First-principles data

## GaN (space group P63mc), Sn on Ga's site at the threading screw (c-type) dislocation, Burgers vector [0001], line along [0001], lowest core structure found, one defect per 10.4 Å of line
DFT-r2SCAN results
remark: this method missed its lab check in Si
defect–dislocation binding energy for q = +1, positive for attraction: 0.60 eV

## hexagonal Ti5Si3 (pentatitanium trisilicide) (space group P63/mcm), vacancy-mediated migration of Li, occupying the Ti lattice site, associated with a missing Ti atom
RPBE on r²SCAN geometries results
remark: not checked against measurements
solute–vacancy binding energy (positive = attractive): 0.08 eV

## gaseous SiF3(OCH2CF3)⁺, doublet, cation of: trifluoro(2,2,2-trifluoroethoxy)silane
ωB97X-D3(BJ) results
energy of zero-point vibrations: 1.534 eV

## gas-phase reaction Ru(thd)2(CO)2 + H2 → RuH(thd)(CO)2 + Hthd, thd: 2,2,6,6-tetramethyl-3,5-heptanedionato
transition-state theory on ωB97M-V//PBE0-D3(BJ) results
remark: not checked against measurements; oxidative addition wasn't searched
log10(k′/s⁻¹), with k′ the pseudo-first-order rate constant at 100 Pa co-reactant and 200 °C: -12.5
log10(k′/s⁻¹), with k′ the pseudo-first-order rate constant at 100 Pa co-reactant and 300 °C: -9.5
log10(k′/s⁻¹), with k′ the pseudo-first-order rate constant at 100 Pa co-reactant and 400 °C: -7.4

## low-density non-crystalline InGaZnO4 (mass density 5.24 g/cm³), O atom (bonded to 2 In and 2 Zn at 2.03 to 2.30 Å), undefected host, quenched structure no. 2
DFT-r2SCAN results
remark: such values missed their lab check; a learned potential made the glass; the sign means little, as η is near 1
¹⁷O QCC (C_Q): 2.08 MHz
electric field gradient asymmetry parameter: 0.97

## amorphous HfO2 bearing 6.7 OH groups per square nanometer, S atom (in CH3O3S; bonded to 3 O and C) of reacted MeSO3H (split into CH3O3S (on Hf) and H (on O)), surface coverage 0.84 nm⁻²
HSE06 ΔSCF on r²SCAN+rVV10 geometries results
remark: its lab check passed, but had no case like this; one small patch, and a learned potential made the glass; other products may be lower
S 2p3/2 binding energy (referenced to the vacuum level of the adsorbate-free surface, calibrated to one measured line): 172.97 eV

## gas-phase dissociative ionization e⁻ + GaMe2(OPh) → GaMe(OPh) + CH3⁺ + 2 e⁻
PBE0-D3(BJ)//ωB97X-D3(BJ) results
remark: not checked against measurements
0 K thermochemical threshold energy: 13.11 eV

## a single Rh adatom on Rh(111) with Mg in a quarter of its top layer
DFT-PBEsol results
remark: the same calculation in r2SCAN+rVV10 missed its lab check on metal adatoms; the added element's arrangement is assumed
E_ads (vs. isolated atom, negative = bound): -5.383 eV

## pristine Cu(111), C atom (in C5H5; bonded to H and 2 C, and to Cu of the surface; one of 4 alike) of the adsorbed product of the step RuCp2 → Ru(C5H5)* + C5H5*, surface coverage 1.14 nm⁻²
r²SCAN ΔSCF on r²SCAN+rVV10 geometries results
remark: its lab check passed, but had no case like this; the product may have lower forms
BE(C 1s) relative to the Fermi edge with single-line experimental calibration: 284.13 eV

## non-crystalline Si3N4 with 4.3 surface NH2 and 4.3 surface NH per square nanometer, reaction N-H* + SiH(NMe2)3 → N-Si(NMe2)3* + H2 (SiH(NMe2)3 = tris(dimethylamino)silane), surface cell area 1.16 nm²
r²SCAN+rVV10 results
remark: one patch of a glass that a learned potential made; the slab has a lower form
Bader partial charge on the reacting N atom in the transition-state structure: -1.80 e
Bader partial charge on the reacting Si atom in the transition-state structure: 3.14 e

## polar orthorhombic (Pca21) ZrO2 with Sr on 3.12% of the cation sites and compensating vacancies on 1.56% of the O sites, (001) film at -1% biaxial strain, one quasi-random Zr31SrO63 cell
DFT-PBEsol results
remark: not checked against measurements
a: 5.214 Å
b: 5.005 Å
unit-cell dimension along the c axis: 5.129 Å

## sapphire (alumina), C(Al)-O(i) complex, charge +2, spin 1/2, about C1 symmetry, nucleus: Al with 6 O at 1.82 to 2.00 Å, 1.92 Å from the atom with the most spin
PBEsol on HSE06 geometries results
spin density integrated over the atom's Voronoi cell: -0.004 electrons